DFT results

WC gives PtLaAs in P-6m2 a near-Fermi-level density of states (DOS, window half-width ≈ 0.2 eV) of 0.400 states/eV per atom and a mean Fermi velocity ⟨vF⟩ of 3.385 10⁵ m/s.